Calculated properties

Task: estimate the HSE06 on r2SCAN geometries result for an In atom (bonded to 5 O; to 6 O without the defect; 2.33 Å from the defect) at an O vacancy (charge +2; the missing O was bonded to 2 In and 2 Zn; nearest metals Zn at 2.3 Å, In at 2.3 Å, In at 2.3 Å, Zn at 2.8 Å and Zn at 3.2 Å) in amorphous indium gallium zinc oxide with an atomic ratio of In:Ga:Zn = 1:1:2 (remark: such values missed their lab check, which had only other elements; a learned potential made the glass).
Answer: C_Q(¹¹⁵In) 262 MHz